Calculations on the reaction N-H* + Ru(EtCp)(dmpd) → N-Ru(dmpd)* + EtCpH (Ru(EtCp)(dmpd) = (2,4-dimethylpentadienyl)(ethylcyclopentadienyl)ruthenium) at a full inhibitor layer of butanal (bound by butanal → C4H8O*; 0.9 per nm²) on non-crystalline Si3N4 with 4.3 surface NH2 and 4.3 surface NH per square nanometer (lateral cell area 1.16 nm², under 10 Pa of gas) with transition-state theory on rev-vdW-DF2//r²SCAN+rVV10 (remark: not checked against measurements; crowded by its periodic images; its edge-sharing tetrahedra may be unusually reactive; one patch of a glass that a learned potential made; the slab has a lower form; with estimated vibrations) yield a log10(r_net / s⁻¹) per site at 150 °C, competing reactions neglected of -18.1, a log10(r_net / s⁻¹) per site at 250 °C, competing reactions neglected of -14.1 and a log10(r_net / s⁻¹) per site at 350 °C, competing reactions neglected of -11.8.

With transition-state theory on r²SCAN+rVV10, we obtain for (cyclopentadienyl)tris(dimethylamido)hafnium adsorbed on a full inhibitor layer of octylphosphonic acid (bound by OctPO3H2 → PC8H18O3* + ½ H2; 5.4 per nm²) on pristine W(110) (1.48 nm² surface unit cell) (remark: not checked against measurements; with estimated vibrations) a 150 °C rate constant for desorption as the intact molecule, as log10(k/s⁻¹) of 12.8.

Calculations on tricarbonyl(trimethylenemethane)ruthenium adsorbed on a full inhibitor layer of (dimethylamino)trimethylsilane (bound by SiMe3(NMe2) + H* → SiC3H9* + C2H7N; 3.3 per nm²), less one molecule per cell, on OH/H-terminated Si0.5Ge0.5(100) (Si-OH and Ge-H on every dimer, alternating from side to side along the row) (1.22 nm² surface unit cell) with r²SCAN+rVV10 (remark: not checked against measurements; one random arrangement of the alloy) yield a non-dissociative adsorption energy (negative if bound) of -0.57 eV.

With r²SCAN+rVV10, we obtain for H2O adsorbed on a full inhibitor layer of 3-hexyne (bound by hexyne → C6H9* + H*; 2.6 per nm²) on clean C54-TiSi2(001) (1.57 nm² surface unit cell) (remark: the slab has a lower form) a shortest oxygen–titanium distance, from the molecule to the surface of 2.24 Å and a Q_Bader(adsorbate) of -0.02 e.

With HSE06-D3(BJ)//r²SCAN+rVV10, we obtain for the reaction Ru(tmm)(CO)3 → Ru(tmm)(CO)2* + CO (Ru(tmm)(CO)3 = tricarbonyl(trimethylenemethane)ruthenium) on hydroxylated rutile SnO2(110), with 4.7 terminal OH and 4.7 bridging OH per nm² (1.29 nm² surface unit cell) (remark: not checked against measurements; sensitive to the slab's thickness) a reaction energy with the products still adsorbed, referenced to the separated reactants of 0.46 eV, a ΔE, separated reactants → separated products of 0.69 eV and a product desorption energy of 0.23 eV.

Calculations on the reaction Ru(EtCp)2 → C14H17Ru* + H* (by C-H scission; Ru(EtCp)2 = bis(ethylcyclopentadienyl)ruthenium) on NiAl(110) (clean surface) (0.92 nm² surface unit cell) with rev-vdW-DF2//r²SCAN+rVV10 (remark: not checked against measurements) yield a reaction energy with the products still adsorbed, referenced to the separated reactants of -0.28 eV.

With rev-vdW-DF2//r²SCAN+rVV10, we obtain for the reaction Hf(NMe2)4 → Hf(NMe2)3* + NMe2* (Hf(NMe2)4 = tetrakis(dimethylamido)hafnium) on hydroxyl-covered hexagonal La2O3(0001) (OH coverage 10.0 nm⁻²) (1.20 nm² surface unit cell) (remark: r2SCAN+rVV10 missed its lab check on barriers; a lower path may exist; includes a rearrangement of the surface; the slab has a lower form; the surface has many forms, and lower ones may exist) an Ea from the adsorbed state of 1.11 eV.

Calculations on tricarbonyl(1,3-cyclohexadiene)ruthenium adsorbed on clean c-TaN(100), distorted (lateral cell area 1.54 nm², under 10 Pa of gas) with transition-state theory on optB88-vdW//r²SCAN+rVV10 (remark: not checked against measurements; a structure isn't fully relaxed; its electronic state is in doubt; the ideal slab's distortion is peculiar to this cell) yield a common logarithm of the fraction of sites occupied by the intact molecule at equilibrium at 250 °C, disregarding reactions of 0.0.

Calculations on MoCl5 adsorbed on a full inhibitor layer of ethanol (bound by EtOH + OH* → C2H5O* + H2O; 3.4 per nm²) on amorphous WO3 surface bearing 4.1 OH groups per square nanometer, a model of the native oxide on W metal (1.46 nm² surface unit cell) with transition-state theory on r²SCAN+rVV10 (remark: not checked against measurements; one patch of a glass that a learned potential made; with estimated vibrations) yield an activation energy of non-dissociative desorption at 400 °C (Arrhenius) of 0.99 eV, a log10 of the attempt frequency for molecular desorption in s⁻¹ at 400 °C of 17.3, a 250 °C rate constant for desorption as the intact molecule, as log10(k/s⁻¹) of 7.8, a 400 °C rate constant for desorption as the intact molecule, as log10(k/s⁻¹) of 9.9 and a 550 °C rate constant for desorption as the intact molecule, as log10(k/s⁻¹) of 11.2.

Calculations on the reaction Ru(tmm)(CO)3 → Ru(tmm)(CO)2* + CO* (Ru(tmm)(CO)3 = tricarbonyl(trimethylenemethane)ruthenium) at a full inhibitor layer of aniline (bound by aniline → C6H6N* + ½ H2; 3.7 per nm²) on pristine Cu(110) (1.08 nm² surface unit cell) with optB88-vdW//r²SCAN+rVV10 (remark: not checked against measurements) yield a reaction energy with the products still adsorbed, referenced to the separated reactants of -0.18 eV.

Calculations on the reaction MoOF3* + H2 → MoHF3(OH)* on AlN(0001) with 0.75 ML NH2 and 0.25 ML NH3 on the surface Al atoms, after the reaction N-H* + MoOF4 → N-MoOF3* + HF (lateral cell area 1.00 nm², under 10 Pa of gas) with transition-state theory on HSE06-D3(BJ)//r²SCAN+rVV10 (remark: not checked against measurements; the adsorbed and transition states count from slightly different forms of the surface; the polar slab has an unscreened field; the precursor's own reaction is doubtful; the reference surface relaxed to a lower form; with estimated vibrations) yield a log10(k/s⁻¹) from the adsorbed state at 250 °C of -8.1.

With transition-state theory on HSE06-D3(BJ)//r²SCAN+rVV10, we obtain for tetrakis(dimethylamido)hafnium adsorbed on a full inhibitor layer of butylphosphonic acid (bound by BuPO3H2 → PC4H10O3* + H*; 2.8 per nm²) on wz-CoO(0001) with 5.7 bridging OH nm⁻², as a model of the native oxide on cobalt (lateral cell area 1.40 nm², under 10 Pa of gas) (remark: not checked against measurements; with estimated vibrations) a common logarithm of the fraction of sites occupied by the intact molecule at equilibrium at 250 °C, disregarding reactions of -6.4.

Calculations on the reaction [C2H3O2]* + Ru(C6H6)(chd) → [C2H3O2]Ru(C6H6)* + chd (Ru(C6H6)(chd) = (benzene)(1,3-cyclohexadiene)ruthenium) at a full inhibitor layer of acetic acid (bound by AcOH → C2H3O2* + ½ H2; 7.6 per nm²), less one molecule per cell, on bare Ru(0001) (1.57 nm² cell, gas at 10 Pa) with transition-state theory on optB88-vdW//r²SCAN+rVV10 (remark: not checked against measurements; from a constrained structure, not a true saddle; with estimated vibrations) yield a log10(r_net / s⁻¹) per site at 150 °C, competing reactions neglected of -25.0, a log10(r_net / s⁻¹) per site at 250 °C, competing reactions neglected of -20.1 and a log10(r_net / s⁻¹) per site at 350 °C, competing reactions neglected of -17.0.

Calculations on the initial uptake of MoCl5 with no inhibitor on bare Mo(110) versus hydroxylated rutile SnO2(110), with 4.7 terminal OH and 4.7 bridging OH per nm² (P_prec = 10 Pa) with transition-state theory on r²SCAN+rVV10 (no better than guessing on published processes) (remark: this method missed its lab check on sticking probabilities; first steps on ideal surfaces, not a film's selectivity; this approach missed its lab check on selectivity; uptake on Mo(110) may be too high) yield a log10(R_Mo(110)/R_SnO2) for uptake at 250 °C of 0.0, a log10(R_Mo(110)/R_SnO2) for uptake at 400 °C of 0.0 and a log10(R_Mo(110)/R_SnO2) for uptake at 550 °C of 0.0.

Calculations on the reaction Ru(chd)(CO)2* + H2 → Ru(chd)(CO)2(H2) (which leaves the surface) on amorphous Ta2O5 at an OH density of 4.7 per nm² with adsorbed Ru(chd)(CO)2*, formed by loss of CO from Ru(chd)(CO)3 (1.27 nm² surface unit cell) with HSE06-D3(BJ)//r²SCAN+rVV10 (remark: not checked against measurements; one patch of a glass that a learned potential made; the precursor's own reaction is doubtful; the saddle may be that of another motion; the slab has a lower form) yield an Ea from the adsorbed state of 0.59 eV and an ETS − E(separated reactants) of 0.47 eV.

With r²SCAN+rVV10, we obtain for an inhibitor layer of (dimethylamino)trimethylsilane (bound by SiMe3(NMe2) → SiC5H14N* + ½ H2) on pristine Ir(111) (in-plane cell area 1.59 nm², areal density of 0.6 molecules/nm²) a work function of 4.56 eV.